Simulation summary

| compound | space group | case | theory | calculated direct band gap [eV] |
|---|---|---|---|---|
| trigonal Pb2ZrS3Se3 | P3m1 | - | HSE06+D3(BJ) | 0.670 |
| SrMg2H6 | P4/mmm | - | r2SCAN meta-GGA | 3.266 |
| Ca2ZrGeN4 | P2/m | at 4 GPa | rSCAN | 0.952 |
| orthorhombic MoYN3 | Ama2 | +1.5% biaxial strain in the (010) plane | HSE06 hybrid DFT | 2.180 |
| CuAgCdSnS4 | I-4 | - | M05-2X | 3.626 |
| Na3H2F | I4/mmm | - | GW (G₀W₀@r²SCAN) | 8.079 |
| trigonal PtAgNaF6 | P312 | - | optB88-vdW | 1.739 |
| Sc3Al2N5 | I4/mmm | - | HSE06 hybrid DFT | 1.333 |
| monoclinic GaInRb2S4 | P2/m | - | optPBE-vdW | 1.582 |
| trigonal Al5InP3N3 | P3m1 | - | HSE06 hybrid DFT | 0.162 |
| tetragonal beryllium dicarbide | P4_2/mnm | - | LC-ωPBE | 8.083 |
| trigonal Al3GaIn2As6 | P31m | - | HSE06 hybrid DFT | 1.560 |